Computed values

Formula & Symmetry & System & Theory & Remark & Result & experiment \\
\hline
ReAuGa2 & Pmma & - & PBEsol & - & atomic volume 16 A^3/atom & - \\
Ru3Sn7 & Im-3m & In replacing Sn (4-fold site), 3.57% In-doped & r²SCAN & - & lattice constant a 9.406 angstrom & - \\
SrPdZnGa2 & I-4m2 & - & r²SCAN & - & average DOS within approximately ±0.4 eV of the Fermi level 0.454 states/eV per atom & - \\
Mn2Te3(10-11) surface & P6_3/mcm & 4.0 Å thin film & LDA & doubtful: it includes the strain energy of another functional's geometry & specific surface energy 0.6 J/m^2 & - \\
alpha-TeVO4(001) surface & P2_1/c & 6.0 Å thin film & optPBE-vdW & - & net spin moment 0.2 μB/atom & - \\
Cu2SnTe3 & Cc & - & SevenNet-0 (machine-learned potential) & - & formation enthalpy -0.2 eV/atom & Cu2SnTe3 (phase not stated): formation enthalpy = -118.7 kJ/mol (298 K, EMF) \\
ScNbGe & P4/nmm & - & r²SCAN & - & formation enthalpy -0.7 eV/atom & - \\
Cu7Zn & Fm-3m & Au replacing Zn, site fraction 1/4 & OFR2 & - & average DOS within approximately ±0.4 eV of the Fermi level 0.294 states/eV per atom & - \\